First-principles data

1. CdPb₂SrF₈ (Pmmm): r²SCAN electron density of states mass 0.56 m_e, effective density of conduction states at 300 K 1e+19 per cm³, distance to the next conduction band 1.22 eV, hole mass 3.0 m_e, hole density of states mass 5.0 m_e, effective density of valence states at 300 K 2.8e+20 per cm³